First-principles data

At the ωB97X-D3(BJ) level, an intermediate of the gas-phase ligand exchange ReF6 + Al(CH3)2Cl → ReClF5 + Al(CH3)2F (doublet, with both the old and the new bonds) shows a Al-F distance (bond that the reaction forms) of 1.82 Å and a Al-F Mayer bond order (bond that the reaction forms) of 0.55.
At the ωB97X-V level, the post-reactive complex for RuHF4 + AlH3 → RuH2F3 + AlH2F (ligand exchange, gas phase) (quartet) shows a Al-F distance (bond that the reaction forms) of 1.83 Å and a Al-F Mayer bond order (bond that the reaction forms) of 0.57.
According to ωB97X-D3(BJ), the transition state of the gas-phase ligand exchange ReF6 + AlH3 → ReHF5 + AlH2F (doublet path, step 1 of 2) has a Al-F distance (bond that the reaction forms) of 1.99 Å and a Al-F Mayer bond order (bond that the reaction forms) of 0.33.